Simulation summary

Crystal & Symmetry & Theory & Result \\
\hline
orthorhombic intermetallic Hf5Zr5Ga6 & Amm2 & r²SCAN & mean Bader charge on hafnium atoms 1.02 e; mean Bader charge on zirconium atoms 1.14 e; mean Bader charge on gallium atoms -1.81 e \\
tetragonal Mn2Co2IrPdAl2 & P-4m2 & r²SCAN & magnetization M 1.16 Bohr magnetons per atom \\
orthorhombic cesium yttrium cobalt sulfide (CsYCoS3) & Cmcm & r2SCAN+rVV10 & E_f -1.62 eV/atom \\
tetragonal intermetallic Mo2Rh9Cu & P4/mmm & r²SCAN & minimum molybdenum–rhodium bond distance d_min 2.61 angstrom; closest Rh–Rh contact distance 2.68 angstrom; minimum rhodium–copper bond distance d_min 2.70 angstrom \\